Computed values

Formula	System	Method	Remark	Segregation energy from a substitutional site in bulk CuAl2 (negative if bound) (most stable site) [eV]
Co substituting for Al at the Σ5 (310)[001] symmetric tilt grain boundary in θ-CuAl2	one solute atom per 0.91 nm²	RPBE	not checked against measurements	-1.02
Si substituting for Cu at the coincidence interface of Al-terminated θ-CuAl2(001) with O-terminated α-quartz SiO2(0001)	one solute atom per 1.08 nm², matched at 3:5 surface cells, rotated by 15°, SiO2 strained by 3.5% and -0.4%	GGA-PBEsol	not checked against measurements; an idealized interface, with no sites tried inside the SiO2; the partner has distorted	-0.23